DFT results

r²SCAN ΔSCF predicts that Sn on Ga's site next to Zn on Ga's site in zinc-blende GaAs in F-43m (charge 0, atom: Sn with 4 As at 2.58 to 2.61 Å, part of the defect) (remark: such values missed their lab check, which had only other elements; one k-point can split like atoms by about 0.3 eV) has a Sn 3d core-level binding energy shift relative to substitutional Sn on the Ga site in charge state +1 of -0.28 eV, a Sn 3d BE shift due to initial-state effects, relative to the Sn-on-Ga defect at q = +1 of -0.28 eV and a final-state screening term in ΔE_B(Sn 3d) relative to Sn_Ga(q = +1) of 0.00 eV.
r²SCAN ΔSCF predicts that the Sn_C-N_C complex in diamond (C) (charge +1, atom: Sn with 6 C at 1.87 to 2.57 Å and 1 N at 1.91 Å, part of the defect) (remark: such values missed their lab check, which had only other elements; one k-point can split like atoms by about 0.3 eV) has a Sn 3d core-level binding energy shift relative to substitutional Sn on the C site in charge state 0 of 1.59 eV, a Sn 3d BE shift due to initial-state effects, relative to the Sn-on-C defect at q = 0 of 1.48 eV and a final-state screening term in ΔE_B(Sn 3d) relative to Sn_C(q = 0) of 0.11 eV.
PBEsol ΔSCF on r²SCAN geometries gives the Sn_Ga-Li_Ga complex in beta-Ga2O3 in No. 12 (charge -1, on the Ga site with 6 O at 1.94 to 2.07 Å, atom: Sn with 6 O at 1.97 to 2.15 Å, part of the defect) (remark: such values missed their lab check, which had only other elements) a Sn 3d core-level binding energy shift relative to substitutional Sn on the Ga site in charge state +1 of -0.90 eV.